Calculated properties

4H-CSi, vanadium at the Si position neighboring Mg at the Si position, 4H polytype, charge -2, spin 1/2, on the quasi-cubic site of Si and the quasi-cubic site of Si, about C1 symmetry, nucleus: V with 4 C at 1.85 to 2.01 Å, part of the defect and with the most spin by DD-PBE0 on HSE06 geometries (remark: transition-metal guests' couplings missed their lab check; the orbital term is left out, and may be large) -> isotropic ⁵¹V hyperfine coupling a -66.8 MHz, axial ⁵¹V hyperfine coupling b (A∥ = a + 2b) -88.7 MHz